- Pd₃In₄ in R3̄m, rhombohedral: vdW-DF2 formation enthalpy -0.36 eV/atom